Within RPBE + defect scattering theory, interstitial O next to a vacancy of Al in Al4Ca in I4/mmm (vacancy on the 4e Al site, in a hole beside the vacant site) (remark: not checked against measurements; less reliable, as a host atom has left its site) is found to have a residual resistivity in the dilute limit (averaged over directions) of 38.3 μΩ cm per at.%. The etch step (*N)2(*NH)SiF + HF(g) + H2O(g) → (*N)(*NH)SiF2 + *NH + H2O(g) (HF breaking the Si-N back bond (to *N), with H2O as the proton's relay) on amorphous Si₃N₄ with F and NH surface densities of 4.3 and 4.3 nm⁻², respectively (Si site with initial bond lengths Si-F 1.59 Å and Si-N 1.69, 1.80, 1.84 Å, breaking the 1.80 Å bond, 1.16 nm² cell) was studied in rev-vdW-DF2//r2SCAN+rVV10 (remark: not checked against measurements; a better way to the gas may need less; a ligand bridges two atoms, which the equation doesn't show; its edge-sharing tetrahedra may be unusually reactive; one patch of a glass that a learned potential made; one site of one small amorphous model; the surface is metastable, as it has a lower form), where its desorption energy of the gaseous product equals 0.49 eV. Within r2SCAN+rVV10 with HSE06 band edges, Wᵢ in Al₄AsSb₃ in No. 215 (ordered alloy) (remark: a lower state may be missing) is found to have a highest stable charge of 2 e and a lowest stable charge of 0.00 e. Within r2SCAN meta-GGA, NZr in No. 225 (under hydrostatic tension) is found to have a volume change (at 0.8% mean linear strain) of 2.4 %, a volume change (at 2% mean linear strain) of 6.1 %, a volume change (at 4% mean linear strain) of 12.5 % and a volume change (at 6% mean linear strain) of 19.1 %.